Computed values

r2SCAN predicts that Ruddlesden-Popper barium orthostannate (temperature: 300, carriers: electrons, doping: 19) has an AMSET-calculated n-type mobility at 300 K along the axis with the second-highest mobility of 53 cm²/(V s), a POP share of the total electron scattering rate at 300 K (pure crystal) of 98 %, an AMSET-calculated mobility at 300 K for an electron concentration of 10¹⁹ cm⁻³ of 72 cm²/(V s), an AMSET n-type conductivity at 300 K for n = 10¹⁹ cm⁻³ of 116 S/cm, a ZT at optimal n-type doping (T = 300 K, assumed κL) of 0.08 and a deformation potential Ξ of the conduction band of 5.8 eV.
r2SCAN gives Br2Pt2Te (I-4m2) (temperature: 300, carriers: electrons, doping: 19) an AMSET-calculated n-type mobility at 300 K along the axis with the second-highest mobility of 26 cm²/(V s), a deformation potential Ξ of the conduction band of 1.5 eV and an ion-clamped dielectric constant passed to AMSET of 7.5.
r2SCAN gives Cd2CuLuSe4 (P3m1) (temperature: 300, carriers: electrons, doping: 19) an AMSET-calculated n-type mobility at 300 K along the axis with the second-highest mobility of 276 cm²/(V s), a POP share of the total electron scattering rate at 300 K (pure crystal) of 98 %, a 1/τ_POP (electrons, pure crystal, 300 K) of 39.2 per ps, an AMSET n-type conductivity at 300 K for n = 10¹⁹ cm⁻³ of 525 S/cm, a deformation potential Ξ of the conduction band of 3.9 eV and an ion-clamped dielectric constant passed to AMSET of 7.4.
r2SCAN predicts that lithium gallate (I-42d) (temperature: 300, carriers: electrons, doping: 19) has an AMSET-calculated n-type mobility at 300 K along the axis with the second-highest mobility of 142 cm²/(V s), a POP share of the total electron scattering rate at 300 K (pure crystal) of 74 %, an AMSET-calculated mobility at 300 K for an electron concentration of 10¹⁹ cm⁻³ of 77 cm²/(V s), an AMSET n-type conductivity at 300 K for n = 10¹⁹ cm⁻³ of 123 S/cm, a ZT at optimal n-type doping (T = 300 K, assumed κL) of 0.10 and a deformation potential Ξ of the conduction band of 1.9 eV.